- Ag2CuSiSSe3 (space group Cm): HSE06 (remark: doubtful: it includes the strain energy of another functional's geometry) formation energy -0.3 eV/atom
- intermetallic CuAg2 (space group Fmmm): SOGGA (remark: doubtful: the cells may differ in a second way, such as a distortion that only some of them made, so their differences needn't come from the stated change) volume 15 Å³/atom